When Li$_{4}$Mg$_{24}$Zn$_{8}$Hf$_{3}$O$_{40}$ (P1, triclinic) is calculated with hybrid DFT (HSE06), the calculated direct band gap is 4.89 eV.
When alpha-Sr$_{2}$Cu(BO$_{3}$)$_{2}$ is calculated with hybrid DFT (HSE06), the calculated direct band gap is 4.32 eV.
We ran hybrid DFT (HSE06) on La2Zn2SbAsO2 (P4mm) and found that its calculated direct band gap is 0.90 eV, its calculated band gap in the presence of spin-orbit coupling is 0.70 eV, its D$_{calc}$ is 6.52 g/cm^3 and its ΔE vs. competing phases is 7 meV/atom.
When CaBiReO$_{6}$ (P$\bar{4}$2$_{1}$m, tetragonal) is calculated with DFT (r2SCAN), the calculated direct band gap is 2.59 eV.
When ordered Mg$_{0.5}$Zn$_{0.5}$P$_{2}$ (P2$_{1}$/c, monoclinic) is calculated with hybrid DFT (HSE06), the calculated direct band gap is 1.58 eV.
When LiFeAsO$_{3}$ (P1, triclinic) is calculated with r²SCAN+U, the calculated direct band gap is 2.91 eV.
When MgAl$_{2}$O$_{4}$ (R$\bar{3}$m, rhombohedral) is calculated with hybrid DFT (HSE06), the calculated direct band gap is 4.24 eV.
When Zr$_{2}$O$_{3}$Te (Pca2$_{1}$, orthorhombic) is calculated with hybrid DFT (HSE06), the calculated direct band gap is 1.51 eV.
We ran hybrid DFT (HSE06) on BeCN$_{2}$ (Pnma, orthorhombic) and found that its calculated direct band gap is 3.96 eV.
When Al7O10 (C2/m) is calculated with hybrid DFT (HSE06), the calculated direct band gap is 3.14 eV.
We ran hybrid DFT (HSE06) on Cs$_{5}$Ti$_{4}$O$_{6}$F$_{9}$ (P6$_{3}$/mmc, hexagonal) (non-spin-polarized) and found that its calculated direct band gap is 4.45 eV and its D$_{calc}$ is 4.83 g/cm^3.
When ThNpO4 (Fd-3m) is calculated with hybrid DFT (HSE06), the calculated direct band gap is 3.17 eV.
When KNbSe$_{2}$ (P6$_{3}$/mmc, hexagonal) is calculated with hybrid DFT (HSE06), the calculated direct band gap is 1.32 eV and the calculated band gap in the presence of spin-orbit coupling is 1.10 eV.
When ordered Na$_{0.5}$Li$_{0.5}$CaLuSiO$_{4}$F$_{2}$ (Fdd2, orthorhombic) is calculated with PBE0, the calculated direct band gap is 7.20 eV, the D$_{calc}$ is 4.80 g/cm^3 and the ΔE vs. competing phases is 38 meV/atom.
We ran hybrid DFT (HSE06) on ZnGaPS (Pmn21) and found that its calculated direct band gap is 2.60 eV and its calculated band gap in the presence of spin-orbit coupling is 2.60 eV.
When Y2Zr2O7 (Fd-3m) is calculated with hybrid DFT (HSE06), the calculated direct band gap is 4.43 eV.
We ran hybrid DFT (HSE06) on Ba6Sr3In2As6Te3 (Aem2) and found that its calculated direct band gap is 1.36 eV and its calculated band gap in the presence of spin-orbit coupling is 1.27 eV.
We ran hybrid DFT (HSE06) on TaW2MoTcO15 (P-1) and found that its calculated direct band gap is 2.62 eV.
When BaAu$_{2}$O$_{4}$ (Cmmm, orthorhombic) is calculated with hybrid DFT (HSE06), the calculated direct band gap is 3.37 eV and the calculated band gap in the presence of spin-orbit coupling is 3.04 eV.
When Ge$_{3}$I$_{4}$Br$_{2}$ (Fdd2, orthorhombic) is calculated with hybrid DFT (HSE06), the calculated direct band gap is 2.84 eV.
We ran r²SCAN+rVV10 on alpha-LiAlO$_{2}$ and found that its calculated direct band gap is 7.63 eV.
When ordered Mg$_{0.5}$Cd$_{0.5}$O (I$\bar{4}$2d, tetragonal) is calculated with hybrid DFT (HSE06), the calculated direct band gap is 2.65 eV, the D$_{calc}$ is 5.06 g/cm^3 and the ΔE vs. competing phases is 73 meV/atom.
When Li$_{4}$CdGe$_{2}$TeSe$_{6}$ (C2, monoclinic) is calculated with hybrid DFT (HSE06), the calculated direct band gap is 2.62 eV and the calculated band gap in the presence of spin-orbit coupling is 2.48 eV.
We ran hybrid DFT (HSE06) on B$_{2}$AsP (Pca2$_{1}$, orthorhombic) and found that its calculated direct band gap is 1.97 eV and its calculated band gap in the presence of spin-orbit coupling is 1.93 eV.